Computed values

r²SCAN+rVV10 predicts that P63/mmc NiAs(10-10) on C2/m As2Te3(001) has a closest atomic contact across the interface of 2.29 Å and an interface dipole potential step ΔV of 0.518 eV. r²SCAN+rVV10 with HSE06 band edges predicts that tetragonal BaWO$_4$(001)/orthorhombic CaTiO$_3$(010) has a VBO (film relative to the substrate) of -0.871 eV and a CBO (film relative to the substrate) of 1.42 eV. r²SCAN with HSE06 band edges predicts that Tb on AlSb(001) (remark: this method failed a lab check: a barrier's change between two contacts on one III–V crystal; this method failed a lab check: a barrier's change between two nitrides or other such compounds on Si or Ge; 4f levels left out) has a barrier height Φ$_{Bn}$ of 0.528 eV and a barrier height Φ$_{Bp}$ of 1.04 eV. r²SCAN+rVV10 predicts that orthorhombic Ag$_3$Sn(001) on an orthorhombic SrCaGe(100) substrate, fit 3 has a closest atomic contact across the interface of 2.84 Å and an interface dipole potential step ΔV of 2.14 eV. r²SCAN+rVV10 gives the ML SnS/CoSi$_2$(111) interface a W$_{ad}$ (unrelaxed) of 0.581 J/m^2, an interlayer distance of 2.73 Å, a work function Φ of the contact of 5.19 eV and an E$_{vac}$(with sheet) − E$_{vac}$(without sheet) of -0.728 eV. r2SCAN gives the (10-2) surface of Pb2O3 in P21/c a γ$_{surf}$ of 0.5 J/m^2. r²SCAN+rVV10 with HSE06 band edges predicts that cubic RbCl(100)/cubic Si(111) has a VBO (film relative to the substrate) of -3.54 eV and a CBO (film relative to the substrate) of 1.64 eV. r²SCAN+rVV10 gives Fm-3m SrF2(110) on Imma SiB3(110) a work of separation of 0.968 J/m^2, a closest atomic contact across the interface of 1.43 Å and an interface dipole potential step ΔV of -2.36 eV. r²SCAN+rVV10 gives Fm-3m NbN(100) on Pm-3m KMgF3(100) a closest atomic contact across the interface of 2.29 Å and an interface dipole potential step ΔV of 0.564 eV. r²SCAN+rVV10 with HSE06 band edges gives the cubic CoSi(100)/cubic SrTiO$_3$(100) contact (remark: this method failed a lab check: a barrier's change between two metals on one substrate) a barrier height Φ$_{Bn}$ of 0.437 eV and a barrier height Φ$_{Bp}$ of 2.90 eV. r²SCAN+rVV10 gives P-3m1 BaMg2Sb2(0001) on P42/mnm SnO2(101), fit 2 a work of separation of 1.62 J/m^2, a closest atomic contact across the interface of 1.93 Å and an interface dipole potential step ΔV of -1.57 eV. r²SCAN+rVV10 with HSE06 band edges gives the orthorhombic SrRuO$_3$(010)/orthorhombic SrHfO$_3$(010) contact (remark: this method failed a lab check: a barrier's change between two metals on one substrate) a barrier height Φ$_{Bn}$ of 2.91 eV and a barrier height Φ$_{Bp}$ of 2.83 eV. r²SCAN+rVV10 predicts that cubic YPt$_2$(100) on an orthorhombic Ca$_2$Sn(001) substrate has a closest atomic contact across the interface of 2.58 Å and an interface dipole potential step ΔV of 1.54 eV. r²SCAN+rVV10 gives tetragonal MoSi$_2$(001) on a rhombohedral BaSiF$_6$(10$\bar{1}$0) substrate a closest atomic contact across the interface of 1.88 Å and an interface dipole potential step ΔV of 0.931 eV. r²SCAN+rVV10 with HSE06 band edges gives monolayer PtTeS stacked on monolayer MoTe$_2$ (remark: unreliable, as it has next to no gap; this method failed a lab check: barrier for holes) a VBO (bottom layer relative to the top layer) of 1.02 eV. r²SCAN+rVV10 gives Bi(0001) bonded to Ta$_2$O$_5$(110) an interfacial distance of 2.31 Å.